Formula	Functional	TS Ti···O distance (bond cleavage) [Å]	Magnitude of the TS imaginary frequency with the slab atoms held fixed [1/cm]	q_Bader(ads) at the TS [e]	Zero-point vibrational energy correction to the forward reaction barrier [eV]
reaction Ti(CH3CH(CH3)O)2* → Ti(CH3CH(CH3)O)* + CH3CH(CH3)O* on Si/Ti-terminated C54-TiSi2(131) (axes a < b < c)	rev-vdW-DF2	2.88	97	0.29	-0.01